[HSE06 with independent particles, at long wavelengths] CdIn4As4Se (R3m), wavelength: 1550: long-wavelength refractive index (HSE06-IPA) = 3.03, long-wavelength birefringence in the independent-particle approximation with HSE06 bands = 0.001
[HSE06 with independent particles, at long wavelengths] Al₁₆C₈TeS₇ (I4̄, No. 82), wavelength: 500: long-wavelength refractive index (HSE06-IPA) = 2.43, long-wavelength birefringence in the independent-particle approximation with HSE06 bands = 0.061